DFT results

HSE06 predicts that an oxygen-for-phosphorus substitution adjacent to a silicon-for-gallium substitution (O(P)–Si(Ga)) in gallium phosphide (charge +1, spin 1/2, about Cs symmetry, nucleus: P with 4 Ga at 2.33 to 2.38 Å, 2.33 Å from the atom with the most spin, mean of 2 alike) (remark: this charge is never the stable one; the isotropic part lacks core polarization) has a principal ³¹P hyperfine value (smallest in size) of 22.1 MHz, a principal ³¹P hyperfine value (middle in size) of 24.4 MHz and a principal ³¹P hyperfine value (largest in size) of 51.2 MHz.